YZn3N3 [No. 194]; DFT (r2SCAN); magnetic moment per atom 0.00 μ_B/atom
LiRhSn4 [No. 140]; DFT (r2SCAN); magnetic moment per atom 0.00 μ_B/atom
TlSe-type TlInSe2; DFT (r2SCAN); magnetic moment per atom 0.00 μ_B/atom
KAg2PS4 [I-42m]; r2SCAN+rVV10; magnetic moment per atom 0.00 μ_B/atom
BaB2Se4 [No. 66]; DFT (r2SCAN); magnetic moment per atom 0.00 μ_B/atom
LuCuSn [F-43m]; DFT (r2SCAN); magnetic moment per atom 0.00 μ_B/atom
CaZn2Al3 [No. 191]; DFT (r2SCAN); magnetic moment per atom 0.00 μ_B/atom
tetradymite-type Bi2Te2Se [R-3m]; rev-vdW-DF2; magnetic moment per atom 0.00 μ_B/atom
Li3SrGeN2 [No. 11]; DFT-PBEsol; magnetic moment per atom 0.00 μ_B/atom
K4Au2O [No. 139]; DFT (r2SCAN); magnetic moment per atom 0.00 μ_B/atom
AgBiTi2O6 [No. 146]; DFT (r2SCAN); magnetic moment per atom 0.00 μ_B/atom
W3Se2S4 [No. 189]; r2SCAN+rVV10; magnetic moment per atom 0.00 μ_B/atom
AgScS2 [R-3m]; r2SCAN+rVV10; magnetic moment per atom 0.00 μ_B/atom
TiTa2NbB4 [No. 25]; DFT (r2SCAN); magnetic moment per atom 0.00 μ_B/atom
TiGe2TeF6 [No. 1]; r2SCAN+D4; magnetic moment per atom 0.00 μ_B/atom
Zr2HS3Cl3 [No. 1]; r2SCAN+rVV10; magnetic moment per atom 0.00 μ_B/atom